Computed values

orthorhombic Au-Bi compound Au11Bi3 (#71)
functional: r2SCAN meta-GGA
imaginary dielectric function ε2 (interband only) at 3 eV: 12
imaginary dielectric function ε2 (interband only) at 5 eV: 5.8

monoclinic Y4SbAsTe2 (#10)
functional: r2SCAN+rVV10
imaginary dielectric function ε2 (interband only) at 0.5 eV: 8.5
imaginary dielectric function ε2 (interband only) at 0.75 eV: 7.0
imaginary dielectric function ε2 (interband only) at 1 eV: 6.0
imaginary dielectric function ε2 (interband only) at 1.25 eV: 3.7
imaginary dielectric function ε2 (interband only) at 1.5 eV: 2.6
imaginary dielectric function ε2 (interband only) at 2 eV: 4.2

Ca3Ni6Cu2Al (R-3m)
functional: r2SCAN meta-GGA
imaginary dielectric function ε2 (interband only) at 3 eV: 10
imaginary dielectric function ε2 (interband only) at 5 eV: 4.7

orthorhombic Sr-Mg-Zn compound Sr3Mg2Zn9 (#71)
functional: r2SCAN meta-GGA
imaginary dielectric function ε2 (interband only) at 0.5 eV: 87
imaginary dielectric function ε2 (interband only) at 0.75 eV: 68
imaginary dielectric function ε2 (interband only) at 1 eV: 47
imaginary dielectric function ε2 (interband only) at 1.25 eV: 39
imaginary dielectric function ε2 (interband only) at 1.5 eV: 30
imaginary dielectric function ε2 (interband only) at 2 eV: 20

orthorhombic PdSnSe (palladium tin selenide) (#29)
functional: r2SCAN meta-GGA
imaginary dielectric function ε2 (interband only) at 3 eV: 18
imaginary dielectric function ε2 (interband only) at 5 eV: 7.2

orthorhombic AgPSe (#62)
functional: r2SCAN meta-GGA
imaginary dielectric function ε2 (interband only) at 0.5 eV: 1.5
imaginary dielectric function ε2 (interband only) at 0.75 eV: 1.3
imaginary dielectric function ε2 (interband only) at 1 eV: 1.8
imaginary dielectric function ε2 (interband only) at 1.25 eV: 1.6
imaginary dielectric function ε2 (interband only) at 1.5 eV: 2.4
imaginary dielectric function ε2 (interband only) at 2 eV: 5.2

Zr3TaC2N2 (R-3m)
functional: r2SCAN meta-GGA
imaginary dielectric function ε2 (interband only) at 3 eV: 3.0
imaginary dielectric function ε2 (interband only) at 5 eV: 9.9

tetragonal Ca-Ag-Zn compound Ca2AgZn7 (#115)
functional: r2SCAN meta-GGA
imaginary dielectric function ε2 (interband only) at 0.5 eV: 83
imaginary dielectric function ε2 (interband only) at 0.75 eV: 49
imaginary dielectric function ε2 (interband only) at 1 eV: 25
imaginary dielectric function ε2 (interband only) at 1.25 eV: 18
imaginary dielectric function ε2 (interband only) at 1.5 eV: 20
imaginary dielectric function ε2 (interband only) at 2 eV: 8.0

rhombohedral Ba-Sr-Cu-Zn compound BaSrCuZn (#160)
functional: r2SCAN+rVV10
imaginary dielectric function ε2 (interband only) at 3 eV: 2.6
imaginary dielectric function ε2 (interband only) at 5 eV: 2.2

cubic BaSr7Nb8O24 (barium strontium niobium oxide) (#221)
functional: r2SCAN meta-GGA
imaginary dielectric function ε2 (interband only) at 0.5 eV: 1.3
imaginary dielectric function ε2 (interband only) at 0.75 eV: 0.35
imaginary dielectric function ε2 (interband only) at 1 eV: 0.14
imaginary dielectric function ε2 (interband only) at 1.25 eV: 0.06
imaginary dielectric function ε2 (interband only) at 1.5 eV: 0.03
imaginary dielectric function ε2 (interband only) at 2 eV: 0.01

monoclinic Sc-Zn-Ga compound Sc3Zn7Ga4 (#12)
functional: r2SCAN meta-GGA
imaginary dielectric function ε2 (interband only) at 3 eV: 18
imaginary dielectric function ε2 (interband only) at 5 eV: 9.0

monoclinic VNi8B2 (vanadium nickel boride) (#12)
functional: r2SCAN meta-GGA
imaginary dielectric function ε2 (interband only) at 3 eV: 14
imaginary dielectric function ε2 (interband only) at 5 eV: 7.8

tetragonal SrNi2Sb2 (strontium nickel antimonide) (#129)
functional: r2SCAN meta-GGA
imaginary dielectric function ε2 (interband only) at 0.5 eV: 54
imaginary dielectric function ε2 (interband only) at 0.75 eV: 38
imaginary dielectric function ε2 (interband only) at 1 eV: 23
imaginary dielectric function ε2 (interband only) at 1.25 eV: 15
imaginary dielectric function ε2 (interband only) at 1.5 eV: 11
imaginary dielectric function ε2 (interband only) at 2 eV: 8.2

Ca2ZnGe3 (Pmm2)
functional: r2SCAN meta-GGA
imaginary dielectric function ε2 (interband only) at 3 eV: 13
imaginary dielectric function ε2 (interband only) at 5 eV: 7.1

Ti2IrGa (Cmmm)
functional: r2SCAN meta-GGA
imaginary dielectric function ε2 (interband only) at 3 eV: 16
imaginary dielectric function ε2 (interband only) at 5 eV: 12

orthorhombic Cu-Zn compound CuZn (#62)
functional: r2SCAN meta-GGA
imaginary dielectric function ε2 (interband only) at 0.5 eV: 17
imaginary dielectric function ε2 (interband only) at 0.75 eV: 39
imaginary dielectric function ε2 (interband only) at 1 eV: 26
imaginary dielectric function ε2 (interband only) at 1.25 eV: 14
imaginary dielectric function ε2 (interband only) at 1.5 eV: 7.5
imaginary dielectric function ε2 (interband only) at 2 eV: 3.7

orthorhombic Ba-Zn-Ga compound Ba3ZnGa2 (#65)
functional: r2SCAN meta-GGA
imaginary dielectric function ε2 (interband only) at 0.5 eV: 69
imaginary dielectric function ε2 (interband only) at 0.75 eV: 43
imaginary dielectric function ε2 (interband only) at 1 eV: 29
imaginary dielectric function ε2 (interband only) at 1.25 eV: 20
imaginary dielectric function ε2 (interband only) at 1.5 eV: 20
imaginary dielectric function ε2 (interband only) at 2 eV: 13

La2PtAg (P4/mmm)
functional: r2SCAN meta-GGA
imaginary dielectric function ε2 (interband only) at 3 eV: 8.0
imaginary dielectric function ε2 (interband only) at 5 eV: 9.8

monoclinic Hf2Nb2C3 (hafnium niobium carbide) (#12)
functional: r2SCAN meta-GGA
imaginary dielectric function ε2 (interband only) at 3 eV: 15
imaginary dielectric function ε2 (interband only) at 5 eV: 10

monoclinic Y-Ni-Sn compound Y2NiSn3 (#8)
functional: r2SCAN meta-GGA
imaginary dielectric function ε2 (interband only) at 0.5 eV: 79
imaginary dielectric function ε2 (interband only) at 0.75 eV: 49
imaginary dielectric function ε2 (interband only) at 1 eV: 36
imaginary dielectric function ε2 (interband only) at 1.25 eV: 28
imaginary dielectric function ε2 (interband only) at 1.5 eV: 27
imaginary dielectric function ε2 (interband only) at 2 eV: 22

hexagonal Pt-In compound PtIn (#194)
functional: r2SCAN meta-GGA
imaginary dielectric function ε2 (interband only) at 0.5 eV: 12
imaginary dielectric function ε2 (interband only) at 0.75 eV: 7.9
imaginary dielectric function ε2 (interband only) at 1 eV: 8.4
imaginary dielectric function ε2 (interband only) at 1.25 eV: 11
imaginary dielectric function ε2 (interband only) at 1.5 eV: 18
imaginary dielectric function ε2 (interband only) at 2 eV: 14

Rh2MnAl (Fm-3m)
functional: r2SCAN meta-GGA
imaginary dielectric function ε2 (interband only) at 0.5 eV: 36
imaginary dielectric function ε2 (interband only) at 0.75 eV: 27
imaginary dielectric function ε2 (interband only) at 1 eV: 30
imaginary dielectric function ε2 (interband only) at 1.25 eV: 26
imaginary dielectric function ε2 (interband only) at 1.5 eV: 23
imaginary dielectric function ε2 (interband only) at 2 eV: 19

rhombohedral Y-Ni-Ir-Al compound YNiIr2Al4 (#166)
functional: r2SCAN meta-GGA
imaginary dielectric function ε2 (interband only) at 3 eV: 8.8
imaginary dielectric function ε2 (interband only) at 5 eV: 6.0

tetragonal Y2Ni3PdP4 (yttrium nickel palladium phosphide) (#115)
functional: r2SCAN meta-GGA
imaginary dielectric function ε2 (interband only) at 3 eV: 12
imaginary dielectric function ε2 (interband only) at 5 eV: 8.4